First-principles data

* CdCl2-type CdBr$_2$: DFT-LDA computed band gap 2.45 eV [experiment: band gap = 4.47 eV]
* YZr$_3$Al$_8$ in No. 156, neutral $\mathrm{V_{Al}}$ center (site 2 of 4), 36-atom cell: HSE06 hybrid DFT density of states within about 0.4 eV of the Fermi level 0.447 states/eV per atom